Computed values

| formula | symmetry | system | functional | atomic volume [Å^3/atom] |
|---|---|---|---|---|
| rhombohedral In4PAs3 | R3m | +1.2% [11-20] uniaxial strain | r²SCAN | 27.9 |